Simulation summary

a Ga vacancy with added 3 H near the interface of Al2SiO5 on GaN(0001) (3.5 Å into the GaN from interface 1, the Ga face, (0001), of GaN against Al2SiO5) was studied in TASK (remark: one site in one model; one charge is only metastable; the same calculation in HSE06 missed its lab check), where its ε(+1/0) − E_VBM, GaN equals -0.04 eV.

Within TASK, a Si dangling bond (backed by three N) with the Si replaced by P, near the interface of Si₃N₄ on the polar faces of GaN (5.1 Å inside the a-Si₃N₄ layer, measured from interface 2 with the N-face (0001̄) of GaN) (remark: one site in one model; the glass itself may hold the carrier; the defect moves or rebonds away from this site; the same calculation in HSE06 missed its lab check) is found to have an ε(+2/0) − E_VBM, GaN of 0.73 eV.

Within TASK, V_Ga near the interface of SiO₂ with the (11̄00) face of GaN (6.3 Å inside the GaN layer from interface no. 1, 4-fold N coordination) (remark: one site in one model; a metastable level in HSE06; the defect moves or rebonds away from this site; the same calculation in HSE06 missed its lab check) is found to have an ε(+3/+2) − E_VBM, GaN of 0.83 eV.

F on N's site with added H near the interface of Al2O3 on GaN(0001) (Al₂O₃/GaN interface 1, gallium-polar (0001) orientation of the GaN, 4.7 Å into the GaN) was studied in DFT-r2SCAN (remark: one site in one model; its depth differs with its charge; the same calculation in HSE06 missed its lab check), where its ε(+3/+1) − E_VBM, GaN equals 0.77 eV.

Within DFT-r2SCAN, V_Ga near the interface of HfO₂ with the (0001) face of GaN (3.5 Å deep in GaN from interface 1, the Ga-polar (0001) face of GaN in contact with HfO₂, 4-fold N coordinated) (remark: one site in one model; the same calculation in HSE06 missed its lab check) is found to have an ε(-2/-3) − E_VBM, GaN of 1.53 eV.

a Ga vacancy near the interface of pseudomorphic Al0.25Ga0.75N on GaN(0001) (6.2 Å into the GaN from interface 1, the Ga face, (0001), of GaN against Al0.25Ga0.75N, at a site bonded to 4 N) was studied in DFT-HSE06 (remark: one site in one model; a metastable level; the defect moves or rebonds away from this site; this method missed its lab check), where its ε(+3/+2) − E_VBM, GaN equals 0.89 eV, its E_CBM(GaN) − ε(+3/+2) equals 2.32 eV, its ε(+3/+2) − E_VBM, Al₀.₂₅Ga₀.₇₅N equals 1.16 eV and its E_CBM(Al₀.₂₅Ga₀.₇₅N) − ε(+3/+2) equals 2.56 eV.

a single nitrogen vacancy near the interface of fully strained Al₀.₅Ga₀.₅N on (0001)-oriented GaN (interface 1: Ga-polar GaN(0001) in contact with Al₀.₅Ga₀.₅N, site 6.0 Å into Al₀.₅Ga₀.₅N with 2 Al and 2 Ga neighbours) was studied in DFT-HSE06 (remark: one site in one model; this method missed its lab check), where its ε(+3/+1) − E_VBM, GaN equals 0.69 eV, its E_CBM(GaN) − ε(+3/+1) equals 2.52 eV, its ε(+3/+1) − E_VBM, Al₀.₅Ga₀.₅N equals 0.92 eV and its E_CBM(Al₀.₅Ga₀.₅N) − ε(+3/+1) equals 3.23 eV.